Bi2Ti2O7 (Fd-3m) by an optimally tuned hybrid with spin-orbit coupling -> calculated band gap E<sub>g</sub> 3.41 eV; vs measured: band gap 2.8 eV (pyrochlore, approximate)
Al<sub>3</sub>B<sub>8</sub> (P6/mmm) by r2SCAN meta-GGA -> shear elastic modulus 122 GPa, Young modulus 299 GPa